{"compound": "RbH3As4O12", "space_group": "P1", "method": "r²SCAN shifted to the HSE06 gap", "refractive index at long wavelengths": 1.68, "electronic permittivity": 2.81, "refractive index at 589 nm": 1.70, "birefringence at long wavelengths": 0.033, "birefringence at 589 nm": 0.032, "Abbe number": 52}
{"compound": "RhNi3Rb2F12", "space_group": "R-3m", "method": "r²SCAN+U", "states at the Fermi level per eV per atom of its element (Ni 3d)": 0.24, "states at the Fermi level per eV per atom of its element (Rh 4d)": 4.54, "states at the Fermi level per eV per atom of its element (F 2p)": 0.23}
{"compound": "Pt2Ca3Sr2", "space_group": "C2/m", "method": "r2SCAN", "field gradient Vzz (Sr) [×10²¹ V/m²]": 3.81, "field gradient's asymmetry (Sr)": 0.17, "quadrupole coupling size (Sr) [MHz]": 28.1, "highest NQR line (Sr) [MHz]": 4.68}
{"compound": "Mg6Sc5Y", "space_group": "Immm", "method": "r2SCAN", "width of hyperbolic range [eV]": 0.00, "mean interband ε2 from 800 to 2500 nm": 21}